Relaxed structures from a DFT study of interstitial O at the threading edge (a-type) dislocation in AlN (P63mc)

They can include metastable forms and reference structures, such as a clean host or a free molecule. Learned potentials proposed many of the starting structures, and made any amorphous part.

The defect in the perfect supercell (Al336N336O), relaxed in r2SCAN:
673
Lattice="17.088 -18.8346 0 20.1949 18.8346 0 0 0 9.9566" pbc="T T T"
Al 21.806 -14.27 -0.001
Al 7.794 4.499 -0.001
O 1.805 1.409 0.188
Al 3.422 2.008 0.161
N 1.548 -0.902 1.846
N 17.022 -17.036 1.911
N 18.656 -14.357 1.891
N 15.53 -14.345 1.873
N 21.783 -14.31 1.901
N 10.872 -11.657 1.881
N 13.98 -11.658 1.881
N 17.089 -11.66 1.886
N 20.201 -11.654 1.893
N 23.32 -11.639 1.893
N 9.32 -8.967 1.882
N 12.427 -8.968 1.883
N 15.535 -8.969 1.885
N 18.642 -8.967 1.887
N 21.751 -8.964 1.889
N 24.863 -8.959 1.888
N 7.767 -6.277 1.883
N 10.874 -6.278 1.885
N 13.981 -6.279 1.885
N 17.087 -6.278 1.886
N 20.194 -6.277 1.886
N 23.302 -6.275 1.886
N 26.411 -6.274 1.884
N 29.515 -6.278 1.881
N 6.213 -3.585 1.885
N 9.322 -3.588 1.887
N 12.428 -3.589 1.887
N 15.534 -3.588 1.886
N 18.64 -3.588 1.885
N 21.747 -3.586 1.885
N 24.853 -3.586 1.883
N 27.959 -3.586 1.881
N 31.064 -3.59 1.878
N 4.667 -0.88 1.893
N 7.774 -0.894 1.894
N 10.879 -0.897 1.889
N 13.984 -0.898 1.887
N 17.088 -0.898 1.885
N 20.194 -0.897 1.884
N 23.299 -0.896 1.883
N 26.404 -0.895 1.881
N 29.508 -0.896 1.879
N 32.611 -0.899 1.875
N 35.714 -0.904 1.859
N 6.257 1.803 1.899
N 9.341 1.798 1.893
N 12.437 1.794 1.889
N 15.539 1.793 1.886
N 18.642 1.793 1.884
N 21.747 1.794 1.883
N 24.851 1.795 1.882
N 27.953 1.796 1.88
N 31.052 1.796 1.878
N 34.145 1.795 1.877
N 7.787 4.496 1.897
N 10.886 4.488 1.89
N 13.987 4.484 1.886
N 17.091 4.483 1.884
N 20.195 4.483 1.882
N 23.3 4.485 1.881
N 26.405 4.486 1.881
N 29.51 4.487 1.88
N 32.616 4.488 1.879
N 9.332 7.183 1.89
N 12.434 7.177 1.886
N 15.537 7.173 1.883
N 18.643 7.172 1.881
N 21.748 7.173 1.881
N 24.854 7.175 1.881
N 27.96 7.177 1.881
N 10.879 9.869 1.885
N 13.983 9.864 1.882
N 17.087 9.86 1.88
N 20.195 9.861 1.879
N 23.302 9.864 1.879
N 26.408 9.867 1.881
N 18.637 12.546 1.876
N 15.532 12.552 1.878
N 21.747 12.552 1.875
N 24.855 12.557 1.88
N 17.08 15.239 1.872
N 20.187 15.234 1.871
N 23.302 15.248 1.873
N 3.254 1.883 2.034
Al 1.588 0.945 2.348
Al 20.179 17.04 2.45
Al 13.975 -15.247 2.464
Al 17.08 -15.243 2.469
Al 20.232 -15.178 2.546
Al 12.425 -12.555 2.47
Al 15.532 -12.556 2.47
Al 18.643 -12.555 2.475
Al 21.767 -12.525 2.49
Al 10.873 -9.865 2.472
Al 13.98 -9.866 2.473
Al 17.088 -9.866 2.475
Al 20.196 -9.859 2.479
Al 26.415 -9.859 2.478
Al 23.31 -9.849 2.481
Al 9.32 -7.175 2.473
Al 12.427 -7.176 2.474
Al 15.534 -7.176 2.475
Al 18.641 -7.174 2.476
Al 21.749 -7.17 2.476
Al 24.858 -7.167 2.476
Al 27.963 -7.172 2.473
Al 4.659 -4.484 2.47
Al 7.767 -4.484 2.474
Al 10.875 -4.486 2.475
Al 13.982 -4.486 2.475
Al 17.088 -4.485 2.475
Al 20.194 -4.483 2.475
Al 23.301 -4.481 2.474
Al 26.407 -4.481 2.473
Al 29.512 -4.484 2.47
Al 3.108 -1.787 2.458
Al 6.217 -1.793 2.478
Al 9.326 -1.796 2.479
Al 12.431 -1.796 2.477
Al 15.536 -1.795 2.475
Al 18.642 -1.794 2.474
Al 21.747 -1.793 2.474
Al 24.852 -1.792 2.472
Al 27.957 -1.793 2.47
Al 31.06 -1.796 2.467
Al 34.165 -1.8 2.458
Al 4.73 0.899 2.545
Al 7.797 0.898 2.49
Al 10.889 0.896 2.481
Al 13.988 0.895 2.477
Al 17.091 0.895 2.475
Al 20.195 0.896 2.473
Al 23.299 0.897 2.472
Al 26.403 0.898 2.471
Al 29.505 0.897 2.469
Al 32.602 0.895 2.467
Al 35.693 0.887 2.469
Al 6.235 3.601 2.49
Al 9.336 3.592 2.484
Al 12.436 3.588 2.478
Al 15.539 3.586 2.475
Al 18.643 3.586 2.473
Al 21.748 3.587 2.472
Al 24.853 3.588 2.471
Al 27.958 3.589 2.47
Al 31.063 3.589 2.468
Al 7.78 6.29 2.484
Al 10.882 6.282 2.479
Al 13.985 6.278 2.475
Al 17.09 6.276 2.473
Al 20.196 6.277 2.471
Al 23.302 6.278 2.47
Al 26.408 6.279 2.47
Al 29.514 6.28 2.47
Al 12.43 8.97 2.474
Al 15.535 8.966 2.472
Al 18.641 8.966 2.47
Al 21.749 8.967 2.469
Al 24.855 8.969 2.47
Al 27.961 8.97 2.471
Al 13.979 11.658 2.47
Al 17.084 11.653 2.468
Al 20.193 11.655 2.466
Al 23.301 11.658 2.468
Al 26.408 11.66 2.471
Al 15.528 14.346 2.466
Al 18.632 14.341 2.463
Al 21.746 14.347 2.461
N 1.562 0.903 4.321
N 20.18 17.032 4.342
N 13.978 -15.246 4.365
N 17.089 -15.229 4.363
N 20.208 -15.211 4.427
N 12.426 -12.555 4.37
N 15.533 -12.554 4.371
N 18.644 -12.55 4.378
N 21.759 -12.54 4.388
N 10.873 -9.864 4.372
N 13.981 -9.865 4.373
N 17.088 -9.864 4.375
N 20.197 -9.861 4.379
N 23.307 -9.855 4.379
N 26.412 -9.861 4.377
N 9.32 -7.174 4.373
N 12.427 -7.175 4.374
N 15.534 -7.175 4.374
N 18.641 -7.174 4.376
N 21.749 -7.171 4.376
N 24.856 -7.169 4.375
N 27.961 -7.173 4.373
N 4.661 -4.484 4.37
N 7.767 -4.484 4.374
N 10.875 -4.484 4.375
N 13.981 -4.485 4.375
N 17.088 -4.485 4.375
N 20.194 -4.483 4.375
N 23.3 -4.482 4.374
N 26.406 -4.482 4.372
N 29.511 -4.485 4.369
N 3.115 -1.795 4.354
N 6.217 -1.793 4.38
N 9.324 -1.794 4.379
N 12.43 -1.795 4.377
N 15.536 -1.795 4.375
N 18.641 -1.794 4.374
N 21.747 -1.793 4.373
N 24.852 -1.793 4.372
N 27.956 -1.793 4.37
N 31.06 -1.796 4.366
N 34.164 -1.8 4.36
N 4.692 0.893 4.427
N 7.781 0.899 4.389
N 10.883 0.896 4.38
N 13.986 0.895 4.376
N 17.09 0.895 4.374
N 20.195 0.896 4.373
N 23.299 0.897 4.372
N 26.403 0.897 4.37
N 29.506 0.897 4.368
N 32.607 0.895 4.366
N 35.703 0.885 4.359
N 6.225 3.593 4.39
N 9.33 3.59 4.383
N 12.434 3.587 4.378
N 15.538 3.586 4.375
N 18.643 3.586 4.373
N 21.748 3.587 4.371
N 24.853 3.588 4.37
N 27.958 3.589 4.37
N 31.064 3.589 4.368
N 7.775 6.285 4.383
N 10.879 6.28 4.378
N 13.984 6.277 4.375
N 17.089 6.276 4.372
N 20.196 6.277 4.371
N 23.302 6.278 4.37
N 26.408 6.279 4.37
N 29.514 6.28 4.37
N 12.429 8.969 4.374
N 15.534 8.966 4.371
N 18.641 8.966 4.369
N 21.749 8.967 4.369
N 24.855 8.969 4.37
N 27.962 8.97 4.371
N 13.978 11.657 4.37
N 17.083 11.653 4.367
N 20.193 11.656 4.365
N 23.302 11.658 4.367
N 26.409 11.66 4.371
N 15.527 14.345 4.365
N 18.632 14.341 4.36
N 21.748 14.347 4.359
Al 17.073 -17.04 4.894
Al 1.545 -0.901 4.899
Al 35.717 -0.902 4.947
Al 3.111 1.802 4.938
Al 20.188 15.239 4.94
Al 15.53 -14.349 4.958
Al 18.636 -14.339 4.982
Al 21.769 -14.33 4.99
Al 10.873 -11.659 4.96
Al 13.98 -11.659 4.96
Al 17.087 -11.658 4.964
Al 20.196 -11.653 4.971
Al 23.314 -11.646 4.972
Al 9.32 -8.968 4.961
Al 12.427 -8.969 4.962
Al 15.534 -8.969 4.963
Al 18.641 -8.967 4.966
Al 21.75 -8.963 4.968
Al 24.861 -8.96 4.967
Al 7.767 -6.278 4.962
Al 10.874 -6.279 4.963
Al 13.981 -6.279 4.964
Al 17.087 -6.278 4.964
Al 20.194 -6.276 4.965
Al 23.302 -6.274 4.965
Al 26.41 -6.274 4.963
Al 29.515 -6.277 4.96
Al 6.214 -3.588 4.963
Al 9.322 -3.588 4.965
Al 12.429 -3.589 4.965
Al 15.535 -3.589 4.964
Al 18.641 -3.588 4.964
Al 21.747 -3.586 4.963
Al 24.853 -3.585 4.962
Al 27.96 -3.586 4.96
Al 31.064 -3.589 4.956
Al 4.662 -0.903 4.979
Al 7.771 -0.897 4.971
Al 10.878 -0.898 4.968
Al 13.984 -0.898 4.965
Al 17.089 -0.898 4.964
Al 20.194 -0.897 4.963
Al 23.299 -0.896 4.962
Al 26.405 -0.895 4.96
Al 29.509 -0.896 4.957
Al 32.614 -0.899 4.953
Al 6.235 1.803 4.994
Al 9.335 1.797 4.973
Al 12.436 1.794 4.968
Al 15.539 1.793 4.965
Al 18.643 1.793 4.963
Al 21.747 1.794 4.962
Al 24.852 1.795 4.96
Al 27.956 1.795 4.959
Al 31.059 1.795 4.957
Al 34.161 1.793 4.954
Al 7.78 4.492 4.974
Al 10.884 4.487 4.969
Al 13.987 4.484 4.965
Al 17.091 4.483 4.963
Al 20.196 4.484 4.961
Al 23.301 4.485 4.96
Al 26.406 4.485 4.96
Al 29.512 4.486 4.958
Al 32.619 4.485 4.957
Al 9.329 7.181 4.969
Al 12.433 7.177 4.965
Al 15.537 7.173 4.962
Al 18.643 7.173 4.96
Al 21.749 7.174 4.959
Al 24.855 7.175 4.959
Al 27.961 7.176 4.96
Al 10.878 9.869 4.964
Al 13.982 9.865 4.961
Al 17.087 9.861 4.958
Al 20.195 9.863 4.957
Al 23.301 9.864 4.958
Al 26.408 9.866 4.96
Al 18.637 12.549 4.953
Al 15.532 12.553 4.957
Al 21.746 12.553 4.953
Al 24.854 12.555 4.958
Al 17.081 15.242 4.951
Al 23.298 15.246 4.951
N 17.052 -17.033 6.787
N 1.534 -0.938 6.792
N 35.717 -0.903 6.848
N 34.155 1.796 6.85
N 20.184 15.221 6.836
N 15.529 -14.35 6.858
N 18.642 -14.35 6.88
N 21.769 -14.337 6.882
N 10.872 -11.658 6.859
N 13.98 -11.659 6.861
N 17.09 -11.66 6.865
N 20.197 -11.657 6.871
N 23.314 -11.648 6.869
N 9.32 -8.967 6.861
N 12.427 -8.969 6.862
N 15.535 -8.969 6.863
N 18.642 -8.968 6.865
N 21.75 -8.965 6.867
N 24.861 -8.962 6.865
N 7.766 -6.277 6.862
N 10.874 -6.278 6.863
N 13.981 -6.279 6.864
N 17.087 -6.278 6.864
N 20.194 -6.277 6.865
N 23.302 -6.275 6.864
N 26.41 -6.274 6.862
N 29.515 -6.278 6.86
N 6.212 -3.584 6.864
N 9.321 -3.587 6.865
N 12.428 -3.588 6.865
N 15.534 -3.588 6.864
N 18.64 -3.588 6.864
N 21.747 -3.587 6.863
N 24.853 -3.586 6.862
N 27.959 -3.586 6.859
N 31.064 -3.589 6.856
N 4.654 -0.894 6.88
N 7.767 -0.896 6.871
N 10.876 -0.897 6.868
N 13.982 -0.898 6.865
N 17.088 -0.898 6.864
N 20.194 -0.897 6.863
N 23.299 -0.896 6.861
N 26.404 -0.896 6.86
N 29.508 -0.896 6.857
N 32.612 -0.899 6.852
N 3.091 1.794 6.872
N 6.222 1.802 6.89
N 9.33 1.797 6.871
N 12.434 1.794 6.867
N 15.538 1.793 6.864
N 18.642 1.793 6.862
N 21.747 1.794 6.861
N 24.851 1.795 6.86
N 27.954 1.796 6.858
N 31.056 1.796 6.855
N 7.78 4.491 6.874
N 10.883 4.487 6.868
N 13.986 4.484 6.864
N 17.09 4.483 6.862
N 20.195 4.483 6.861
N 23.3 4.484 6.86
N 26.405 4.486 6.859
N 29.51 4.487 6.858
N 32.616 4.487 6.856
N 9.329 7.181 6.868
N 12.433 7.176 6.864
N 15.537 7.172 6.861
N 18.642 7.172 6.86
N 21.748 7.173 6.859
N 24.854 7.175 6.859
N 27.96 7.177 6.859
N 10.878 9.869 6.863
N 13.982 9.864 6.861
N 17.087 9.858 6.857
N 20.194 9.86 6.857
N 23.302 9.863 6.857
N 26.408 9.866 6.859
N 18.636 12.542 6.851
N 21.747 12.548 6.853
N 15.531 12.552 6.856
N 24.855 12.555 6.858
N 17.08 15.24 6.851
N 23.298 15.241 6.853
Al 1.508 0.87 7.294
Al 17.081 -15.26 7.435
Al 13.973 -15.249 7.444
Al 12.425 -12.556 7.448
Al 15.534 -12.558 7.449
Al 10.873 -9.865 7.45
Al 4.658 -4.486 7.445
Al 29.512 -4.484 7.448
Al 3.091 -1.797 7.433
Al 27.957 -1.793 7.448
Al 31.06 -1.795 7.445
Al 34.162 -1.8 7.44
Al 26.403 0.898 7.449
Al 29.506 0.897 7.446
Al 32.607 0.896 7.443
Al 35.71 0.898 7.435
Al 21.748 3.587 7.45
Al 24.853 3.588 7.449
Al 27.958 3.589 7.448
Al 31.063 3.588 7.446
Al 20.196 6.276 7.449
Al 23.302 6.278 7.449
Al 26.408 6.279 7.449
Al 29.514 6.279 7.448
Al 15.534 8.965 7.449
Al 18.641 8.965 7.447
Al 21.748 8.966 7.447
Al 24.855 8.968 7.448
Al 27.962 8.969 7.449
Al 13.979 11.658 7.449
Al 17.083 11.651 7.445
Al 20.192 11.653 7.443
Al 23.301 11.656 7.445
Al 26.408 11.659 7.449
Al 15.527 14.346 7.444
Al 18.629 14.335 7.437
Al 21.742 14.342 7.437
Al 20.172 17.012 7.418
Al 20.208 -15.236 7.457
Al 18.642 -12.556 7.464
Al 21.759 -12.538 7.459
Al 13.981 -9.867 7.451
Al 17.088 -9.867 7.454
Al 20.196 -9.861 7.457
Al 23.308 -9.854 7.457
Al 26.414 -9.86 7.455
Al 9.32 -7.175 7.451
Al 12.427 -7.176 7.452
Al 15.534 -7.176 7.453
Al 18.641 -7.174 7.454
Al 21.748 -7.171 7.455
Al 24.857 -7.168 7.454
Al 27.962 -7.172 7.451
Al 7.766 -4.484 7.453
Al 10.874 -4.485 7.454
Al 13.981 -4.486 7.453
Al 17.088 -4.485 7.453
Al 20.194 -4.483 7.453
Al 23.3 -4.482 7.452
Al 26.407 -4.481 7.451
Al 6.211 -1.792 7.461
Al 9.322 -1.795 7.457
Al 12.43 -1.795 7.455
Al 15.536 -1.795 7.454
Al 18.641 -1.794 7.453
Al 21.747 -1.793 7.452
Al 24.852 -1.792 7.45
Al 4.654 0.906 7.458
Al 7.779 0.897 7.46
Al 10.883 0.896 7.457
Al 13.986 0.895 7.455
Al 17.09 0.896 7.453
Al 20.195 0.896 7.452
Al 23.299 0.897 7.45
Al 6.229 3.599 7.471
Al 9.332 3.591 7.46
Al 12.435 3.587 7.456
Al 15.539 3.586 7.453
Al 18.643 3.586 7.451
Al 7.777 6.287 7.46
Al 10.881 6.281 7.456
Al 13.985 6.277 7.453
Al 17.09 6.276 7.451
Al 12.43 8.97 7.452
N 1.169 0.57 9.11
N 17.092 -15.271 9.337
N 13.97 -15.245 9.345
N 12.425 -12.554 9.348
N 15.537 -12.56 9.349
N 10.873 -9.864 9.35
N 4.664 -4.49 9.346
N 29.509 -4.486 9.347
N 3.106 -1.807 9.34
N 24.851 -1.793 9.35
N 27.954 -1.793 9.348
N 31.054 -1.798 9.344
N 34.149 -1.808 9.338
N 23.299 0.897 9.35
N 26.401 0.898 9.348
N 29.499 0.897 9.346
N 32.587 0.893 9.341
N 35.646 0.893 9.337
N 21.748 3.587 9.35
N 24.853 3.588 9.349
N 27.957 3.589 9.348
N 31.061 3.59 9.347
N 20.196 6.276 9.349
N 23.302 6.277 9.348
N 26.408 6.279 9.348
N 29.513 6.28 9.348
N 15.532 8.963 9.349
N 18.64 8.963 9.348
N 21.749 8.965 9.347
N 24.856 8.968 9.348
N 27.962 8.97 9.349
N 17.077 11.644 9.344
N 13.976 11.655 9.348
N 20.192 11.65 9.344
N 23.303 11.654 9.345
N 26.41 11.659 9.349
N 15.521 14.341 9.343
N 18.613 14.312 9.336
N 21.745 14.335 9.34
N 20.126 16.942 9.317
N 20.275 -15.16 9.355
N 18.647 -12.561 9.363
N 21.773 -12.505 9.356
N 13.982 -9.867 9.351
N 17.089 -9.868 9.354
N 20.196 -9.858 9.357
N 26.413 -9.859 9.355
N 23.312 -9.844 9.355
N 9.32 -7.174 9.351
N 12.428 -7.176 9.352
N 15.535 -7.176 9.353
N 18.641 -7.173 9.354
N 21.748 -7.17 9.354
N 24.857 -7.166 9.353
N 27.961 -7.173 9.351
N 7.767 -4.482 9.353
N 10.875 -4.485 9.353
N 13.982 -4.486 9.353
N 17.088 -4.485 9.353
N 20.194 -4.483 9.353
N 23.3 -4.481 9.352
N 26.406 -4.481 9.35
N 6.211 -1.786 9.361
N 9.325 -1.796 9.357
N 12.431 -1.796 9.355
N 15.536 -1.796 9.353
N 18.641 -1.794 9.352
N 21.746 -1.793 9.351
N 4.706 0.917 9.368
N 7.801 0.893 9.358
N 10.889 0.895 9.357
N 13.988 0.895 9.354
N 17.091 0.895 9.352
N 20.195 0.896 9.351
N 6.24 3.601 9.375
N 9.336 3.59 9.361
N 12.436 3.587 9.356
N 15.538 3.586 9.353
N 18.643 3.586 9.351
N 7.779 6.289 9.361
N 10.881 6.28 9.356
N 13.984 6.276 9.353
N 17.089 6.275 9.35
N 12.428 8.969 9.352
Al 15.534 -14.358 9.928
Al 18.655 -14.368 9.944
Al 10.872 -11.658 9.938
Al 13.982 -11.662 9.938
Al 17.09 -11.664 9.943
Al 20.197 -11.65 9.948
Al 9.32 -8.968 9.939
Al 12.428 -8.97 9.94
Al 15.535 -8.971 9.941
Al 18.64 -8.967 9.944
Al 21.75 -8.961 9.945
Al 24.864 -8.955 9.945
Al 7.767 -6.278 9.94
Al 10.875 -6.279 9.941
Al 13.981 -6.28 9.942
Al 17.087 -6.278 9.943
Al 20.194 -6.276 9.943
Al 23.302 -6.273 9.942
Al 26.41 -6.272 9.941
Al 29.514 -6.278 9.938
Al 6.213 -3.586 9.941
Al 9.322 -3.589 9.944
Al 12.429 -3.59 9.943
Al 15.535 -3.589 9.943
Al 18.641 -3.587 9.942
Al 21.747 -3.586 9.941
Al 24.853 -3.585 9.94
Al 27.959 -3.586 9.938
Al 31.061 -3.59 9.934
Al 1.487 -1.063 9.918
Al 4.652 -0.888 9.95
Al 7.774 -0.9 9.95
Al 10.88 -0.899 9.946
Al 13.984 -0.899 9.944
Al 17.089 -0.898 9.942
Al 20.194 -0.897 9.941
Al 23.299 -0.896 9.94
Al 26.403 -0.895 9.938
Al 29.506 -0.896 9.935
Al 32.606 -0.9 9.931
Al 35.703 -0.909 9.913
Al 12.439 1.793 9.946
Al 15.54 1.792 9.943
Al 18.643 1.793 9.941
Al 21.747 1.794 9.94
Al 24.851 1.795 9.939
Al 27.952 1.795 9.937
Al 31.048 1.795 9.935
Al 34.129 1.794 9.935
Al 10.888 4.488 9.947
Al 13.988 4.484 9.944
Al 17.091 4.483 9.941
Al 20.196 4.483 9.939
Al 23.301 4.484 9.938
Al 26.406 4.486 9.938
Al 29.51 4.487 9.937
Al 32.616 4.488 9.936
Al 9.333 7.184 9.947
Al 12.434 7.177 9.943
Al 15.537 7.172 9.941
Al 18.643 7.171 9.939
Al 21.749 7.173 9.938
Al 24.855 7.175 9.938
Al 27.961 7.176 9.938
Al 10.879 9.87 9.942
Al 13.982 9.864 9.939
Al 17.085 9.856 9.937
Al 20.194 9.859 9.936
Al 23.302 9.862 9.936
Al 26.409 9.865 9.938
Al 18.629 12.533 9.934
Al 21.747 12.544 9.932
Al 15.529 12.55 9.935
Al 24.856 12.552 9.936
Al 17.075 15.236 9.928
Al 20.162 15.187 9.928
Al 23.304 15.228 9.93
Al 17.008 -17.059 9.954
Al 23.324 -11.628 9.95
Al 6.283 1.801 9.955
Al 9.347 1.796 9.95
